crystal & case & method & remark & result \\
\hline
In-Ga-Zn oxide (amorphous, 1:4:1 metal atomic ratio) & O atom (of those within 4 Å) whose 1s level changes most at an O vacancy (charge +2) & LAK with a full core hole on r2SCAN geometries & such values missed their lab check; a learned potential made the glass; most sites include a lasting rearrangement of the glass & shift in the centre of gravity of the O K-edge absorption with respect to the same atom in the absence of the defect, mean across 34 sites -0.11 eV; shift in the center of gravity of the O K-edge absorption spectrum relative to the same atom in the defect-free structure, lowest value among 34 sites -0.71 eV; first-moment (centroid) shift ΔE of the O K-edge absorption versus the same atom in the defect-free host, highest of 34 sites 0.99 eV; 1σ width of the distribution of O K-edge absorption centroid shifts over 34 sites 0.29 eV; shift in the centre of gravity of the O K-edge absorption with respect to the same atom in the absence of the defect, mean across the 4 sites with 2 Ga and 1 Zn bonded neighbours -0.16 eV; O K-edge NEXAFS centroid shift from the defect-free reference at the same atom, averaged over 11 sites with 3 Ga nearest neighbors -0.15 eV \\
In-Ga-Zn oxide (amorphous, 4:1:1 metal atomic ratio) & hydroxyl's O at interstitial H (charge +1) & r2SCAN with half a core hole & such values missed their lab check; a learned potential made the glass; some sites aren't minima in HSE06; some sites include a lasting rearrangement of the glass & shift in the centre of gravity of the O K-edge absorption with respect to the same atom in the absence of the defect, mean across the 6 sites with 2 In and 1 Zn bonded neighbours 1.46 eV; O K-edge NEXAFS centroid shift from the defect-free reference at the same atom, averaged over 11 sites with 3 In nearest neighbors 1.46 eV \\
amorphous InZnO_x (In/Zn = 5/1) & O atom (of those within 4 Å) whose 1s level changes most at an O vacancy (charge +2) & LAK with a full core hole on r2SCAN geometries & such values missed their lab check; a learned potential made the glass; some sites aren't minima in HSE06; some sites include a lasting rearrangement of the glass & shift in the centre of gravity of the O K-edge absorption with respect to the same atom in the absence of the defect, mean across the 8 sites with 3 In and 1 Zn bonded neighbours -0.18 eV; O K-edge NEXAFS centroid shift from the defect-free reference at the same atom, averaged over 13 sites with 4 In nearest neighbors -0.17 eV \\
amorphous InZnO_x (In/Zn = 1/3) & O atom (of those within 4 Å) whose 1s level changes most at an O vacancy (charge 0) & r2SCAN with half a core hole & such values missed their lab check; a learned potential made the glass; most sites may ionize in a larger cell; some sites aren't minima in HSE06; some sites include a lasting rearrangement of the glass & shift in the centre of gravity of the O K-edge absorption with respect to the same atom in the absence of the defect, mean across the 11 sites with 1 In and 3 Zn bonded neighbours -0.10 eV; O K-edge NEXAFS centroid shift from the defect-free reference at the same atom, averaged over 7 sites with 4 Zn nearest neighbors -0.13 eV \\